Calculated properties

compound; symmetry; functional; RPBE-calculated hydrogen adsorption energy ΔE_H* [eV]
Pt2Ge3(001); Pnma; RPBE; -0.10